DFT results

| Crystal | Space group | Functional | net spin moment [μB per atom] | experimental value |
|---|---|---|---|---|
| Pd$_6$ZrMg$_5$ | Immm, #71 | r2SCAN | 0.00 | - |
| cobalt manganite | I4$_1$/amd, #141 | r2SCAN | 0.71 | CoMn2O4 (spinel): saturation moment per atom = 0.014 μB (4 K) |